Simulation summary

Q: What does G₀W₀@r²SCAN give for Fe2P-type Pt2Ge in P-62m?
A: The lifetime of electrons at 2 eV by G0W0 is 19.1 fs, the inelastic mean free path of electrons at 2 eV by G0W0 is 11.1 nm, the inelastic mean free path of electrons at 5 eV by G0W0 is 2.15 nm, the lifetime of holes at 2 eV by G0W0 is 13.3 fs and the inelastic mean free path of holes at 2 eV by G0W0 is 1.5 nm.

Q: What does HSE06 hybrid DFT give for PZT 50/50 in P4mm?
A: The calculated least direct gap is 3.91 eV and the calculated band gap with spin-orbit coupling is 3.20 eV.